Ba2ZrTiO6 (P4/mmm, No. 123)
functional: WC
energy of formation: -3.45 eV/atom

Ga3As2Sb (P3m1, No. 156)
functional: PBEsol+D3(BJ)
remark: doubtful: it includes the strain energy of another functional's geometry
energy of formation: -0.17 eV/atom

AlGa5N6 (Cm, No. 8)
functional: PBE
remark: doubtful: it includes the strain energy of another functional's geometry
energy of formation: -0.60 eV/atom

Pd3Al (Pm-3m, No. 221)
functional: PBEsol
energy of formation: -0.62 eV/atom